amorphous SiO2 surface with an OH density of 4.1 nm⁻², reaction O-H* + Mo(PhEt)2 → O-Mo(PhEt)(PhEt·H)* (Mo(PhEt)2 = bis(ethylbenzene)molybdenum) at a full inhibitor layer of acetic acid (bound by AcOH + OH* → C2H3O2* + H2O; 3.4 per nm²), less one molecule per cell,, 1.45 nm² cell, gas at 10 Pa | transition-state theory on r²SCAN+rVV10 (remark: not checked against measurements; a structure isn't fully relaxed; an unconfirmed saddle; one patch of a glass that a learned potential made; the product can fall back, so it assumes a further step that takes 1 s; the slab has a lower form; with estimated vibrations) | log10 of net reaction events per site per second at 150 °C, disregarding competing reactions: -24.9 | log10 of net reaction events per site per second at 250 °C, disregarding competing reactions: -23.1 | log10 of net reaction events per site per second at 350 °C, disregarding competing reactions: -21.9